DFT results

## Fe2VSe3 [#11], (10-1) face
r2SCAN+rVV10 results
ionization potential: 5.09 eV

## MgMnO3 [#148]
Boltzmann equation in r2SCAN+U results
wave-like tunneling fraction of the lattice thermal conductivity at 300 K from the Boltzmann transport equation with r2SCAN+U: 1.37 %
mean relative phonon linewidth at 300 K (BTE, r2SCAN+U): 0.78 %